With PET-OMAD-S (machine-learned potential), we obtain for tetragonal K4SrCd3Bi4 in No. 121 an E_f of -0.41 eV per atom.
With WC, we obtain for monoclinic Co2Ni3 in No. 12 (remark: doubtful: it includes the strain energy of another functional's geometry) an E_f of 0.00 eV per atom.